DFT results

Formula & System & Method & Result \\
\hline
planar-constrained hexagonal h-AlN with 25% of the cations replaced by Mg and 25% by Ge & stress-free, one quasi-random Al24Mg12Ge12N48 cell & r2SCAN+rVV10 & effective coordination number of Al 4.4; mean bond length of Al 1.948 Å; effective coordination number of Mg 4.8; mean bond length of Mg 2.089 Å; effective coordination number of Ge 4.2; mean bond length of Ge 1.915 Å \\
layered hexagonal (held flat) AlN with Ca on 8.33% of the cation sites and Ti on 8.33% of the cation sites & clamped to the wurtzite phase's (0001) plane at -2% biaxial strain, one quasi-random Al40Ca4Ti4N48 cell & r2SCAN+rVV10 & effective coordination number of Al 3.2; mean bond length of Al 1.788 Å; effective coordination number of Ca 4.2; mean bond length of Ca 2.111 Å; effective coordination number of Ti 3.8; mean bond length of Ti 1.881 Å \\
cubic rocksalt (B1) AlN with boron and lanthanum substituting 8.33% and 8.33% of the cations, respectively & stress-free, one quasi-random Al40B4La4N48 cell & r2SCAN+rVV10 & effective coordination number of Al 5.0; mean bond length of Al 2.004 Å; effective coordination number of La 5.3; mean bond length of La 2.378 Å; effective coordination number of B 3.2; mean bond length of B 1.523 Å \\
sphalerite-structure AlN:(Ga,La) with 12.5 at.% Ga and 12.5 at.% La relative to all cations & stress-free, one quasi-random Al36Ga6La6N48 cell & r2SCAN+rVV10 & effective coordination number of Al 4.0; mean bond length of Al 1.909 Å; effective coordination number of La 4.0; mean bond length of La 2.326 Å; effective coordination number of Ga 4.0; mean bond length of Ga 1.967 Å \\
polar orthorhombic (Pca21) HfO$_2$ with Al on 6.25% of the cation sites and Ta on 6.25% of the cation sites & clamped to the polar phase's (001) plane at -2% biaxial strain, in its own lowest orientation, one quasi-random Hf28Al2Ta2O64 cell & r2SCAN+rVV10 & effective coordination number of Al 5.7; mean bond length of Al 1.961 Å; effective coordination number of Hf 6.6; mean bond length of Hf 2.125 Å; effective coordination number of Ta 6.5; mean bond length of Ta 2.035 Å \\
polar orthorhombic (Pca21) HfO2 with Al on 9.38% of the cation sites and V on 9.38% of the cation sites & stress-free, one quasi-random Hf26Al3V3O64 cell & r2SCAN+rVV10 & effective coordination number of Al 5.0; mean bond length of Al 1.914 Å; effective coordination number of Hf 6.3; mean bond length of Hf 2.110 Å; effective coordination number of V 4.5; mean bond length of V 1.813 Å \\
sphalerite-structure AlN:(Zn,Ge) with 4.17 at.% Zn and 4.17 at.% Ge relative to all cations & stress-free, one quasi-random Al44Zn2Ge2N48 cell & r2SCAN+rVV10 & effective coordination number of Al 4.0; mean bond length of Al 1.889 Å; effective coordination number of Ge 4.0; mean bond length of Ge 1.875 Å; effective coordination number of Zn 4.0; mean bond length of Zn 2.012 Å \\
sphalerite-structure AlN:(Sr,Ge) with 16.7 at.% Sr and 16.7 at.% Ge relative to all cations & stress-free, one quasi-random Al32Sr8Ge8N48 cell & r2SCAN+rVV10 & effective coordination number of Al 3.8; mean bond length of Al 1.905 Å; effective coordination number of Ge 3.9; mean bond length of Ge 1.896 Å; effective coordination number of Sr 4.0; mean bond length of Sr 2.375 Å \\
rock salt AlN with Be on 4.17% of the cation sites and Ti on 4.17% of the cation sites & stress-free, one quasi-random Al44Be2Ti2N48 cell & r2SCAN+rVV10 & effective coordination number of Al 6.0; mean bond length of Al 2.017 Å; effective coordination number of Ti 5.8; mean bond length of Ti 2.033 Å; effective coordination number of Be 3.3; mean bond length of Be 1.800 Å \\
AlN in the sodium chloride structure with Si occupying 8.33% of the cation positions and C occupying 8.33% of the anion positions & stress-free, one quasi-random Al44Si4C4N44 cell & r2SCAN+rVV10 & effective coordination number of Al 6.0; mean bond length of Al 2.023 Å; effective coordination number of Si 5.9; mean bond length of Si 1.965 Å; effective coordination number of N 6.0; mean bond length of N 2.019 Å \\